Computed values

Formula & Symmetry & System & Method & Remark & Result \\
\hline
Ti$_2$WMoTe$_8$ & Pmm2 & - & rVV10 & - & cell parameter a 3.666 Å; b-axis lattice constant 13.88 Å; c-axis length 6.446 Å \\
Ca4Ir & Pm-3m & - & HSE12s & - & near-Fermi-level density of states (DOS, window half-width ≈ 0.4 eV) 0.526 states/eV per atom \\
Ba$_2$La$_2$ZnW$_2$O$_{12}$ & R-3 & - & r2SCAN & - & cell parameter a 5.698 Å; c-axis length 27.47 Å \\
Ba2UZnO6 & Fm-3m & neutral U-on-Zn antisite, 40-atom cell & PBEsol & - & total spin moment m$_s$ of the cell 4 μ_B \\
BaMoO3 & R-3m & neutral O vacancy (site 2 of 2), 30-atom cell, from the pure elements & r2SCAN & doubtful & E$_{form}$ 4.5 eV \\
BaRh2In & R-3m & (11-20) surface, 11.5 Å film & optB86b-vdW & - & work function 3.5 eV \\
Cs3GaP2 & P21/c & Si substituting for Ga (site 1 of 2), 1 in 8 & r2SCANh & - & computed energy gap between occupied and unoccupied states 0.898 eV; total spin moment m$_s$ of the cell 1 μ_B; maximum site-projected spin moment 0.134 μ_B \\
Mg$_5$ZnO$_6$ & P4/mmm & silver dopant on a zinc site (Ag$_\text{Zn}$), 1 in 4 & PBEsol & doubtful & total spin moment m$_s$ of the cell 0.374 μ_B; maximum site-projected spin moment 0.145 μ_B \\